Calculated properties

unsupported (100) nanosheet comprising 5 cationic layers of c-ZrO2 (Fm-3m), adsorbate-free, no symmetry breaking allowed by HSE06 on r2SCAN+rVV10 geometries (remark: this method missed its lab check; keeps its phase only while its symmetry is held; the k-mesh can miss a band edge) -> IP (bulk VBM, average of both sides) 8.66 eV
a free-standing (100) film of 6 cation layers cut from polar orthorhombic (Pca21) HfO2, polar axis c, 1×2 cell, bare, doped with 2 N for O and 1 O vacancy per 51 Å² cell, dopants in the outermost cation layer by r2SCAN+rVV10 (remark: not checked against measurements; the doped film is only metastable; the k-mesh can miss a band edge) -> ionization potential (IP) at the face nearest the dopants 7.08 eV, ionization energy I of the face farther from the dopants 7.34 eV, electron affinity E_ea of the film face nearer the dopant atoms 3.10 eV, χ (surface far from the dopants) 3.37 eV, theoretical energy gap (counting any surface states) 3.98 eV
a free-standing (010) film of 4 cation layers cut from antipolar orthorhombic (Pbca) Hf0.5Zr0.5O2, indexed on a 10.0 × 5.2 × 5.1 Å cell, Hf and Zr in alternate planes, bare by one-shot HSE06 on r2SCAN+rVV10 orbitals and geometries (remark: this method missed its lab check; the k-mesh can miss a band edge) -> IP (bulk VBM, average of both sides) 9.77 eV